First-principles data

With LDA, we obtain for the anatase phase of TiO2 ((001) thin film commensurately strained to SrVO3, film space group I41/amd) (remark: not checked against measurements) a strain energy E_strain relative to the zero-stress cell of 5.2 meV per formula unit, a mean in-plane stress (positive for tension) of 2.8 GPa and a biaxial epitaxial strain η (negative = compressive, positive = tensile) of 0.91 %.
Calculations on Bi/Co(0001) (single adatom) with RPBE yield a distance to the closest Co atom at the energetically most favorable site of 2.64 angstrom, a vertical distance above the outermost atom of the clean surface, at the minimum-energy site of 2.20 angstrom, a Bader charge at the lowest-energy site of 0.16 e, an adatom spin moment magnitude (Hirshfeld) at the preferred adsorption site of 0.15 μB and an E_hcp − E_fcc of -0.001 eV.